Simulation summary

Cu2CoSe3 (space group P63/mmc) by r2SCAN+rVV10 -> total magnetic moment per atom 0.00 μB/atom